{"formula": "amorphous InGaZnO4", "case": "Zn atom (bonded to 4 O; 2.33 Å from the defect) at interstitial H (charge -1; as a hydroxyl; nearest metals Ga at 2.2 Å, Zn at 2.3 Å, Ga at 2.7 Å, Ga at 2.7 Å and In at 3.0 Å)", "xc": "DFT-r2SCAN", "remark": "not checked against measurements; a learned potential made the glass; metals trap two of the electrons, and in HSE06 such forms are almost never as stable as charge +1; without the cell's charged background, about 0.2 eV higher per unit of positive charge; with the core hole its sign may differ", "initial-state Zn 1s core-level binding energy shift relative to the Zn average in the defect-free film [eV]": -0.02, "initial-state ΔBE(Zn 1s) vs. the same atom without the defect [eV]": 0.03}
{"formula": "amorphous In-Zn oxide (In:Zn = 1:3)", "case": "Zn atom (bonded to 4 O; 3.51 Å from the defect) at an O vacancy (charge +2; the missing O was bonded to 2 In and 2 Zn; nearest metals In at 2.2 Å, Zn at 2.5 Å, Zn at 2.5 Å, In at 2.7 Å and In at 3.2 Å)", "xc": "DFT-r2SCAN", "remark": "not checked against measurements; a learned potential made the glass; without the cell's charged background, about 0.2 eV higher per unit of positive charge; with the core hole its sign may differ", "initial-state Zn 1s core-level binding energy shift relative to the Zn average in the defect-free film [eV]": 0.02, "initial-state ΔBE(Zn 1s) vs. the same atom without the defect [eV]": -0.06}
{"formula": "amorphous In-Ga-Zn oxide (In:Ga:Zn = 1:1:4)", "case": "Zn atom (bonded to 4 O; 2.97 Å from the defect) at interstitial H (charge -1; as H on metal; nearest metals Zn at 1.6 Å, Zn at 1.8 Å, In at 2.9 Å, Zn at 3.0 Å and In at 3.3 Å)", "xc": "DFT-r2SCAN", "remark": "not checked against measurements; a learned potential made the glass; usually not the lowest form at this charge; without the cell's charged background, about 0.2 eV higher per unit of positive charge; with the core hole its sign may differ", "initial-state Zn 1s core-level binding energy shift relative to the Zn average in the defect-free film [eV]": -0.40, "initial-state ΔBE(Zn 1s) vs. the same atom without the defect [eV]": -0.37}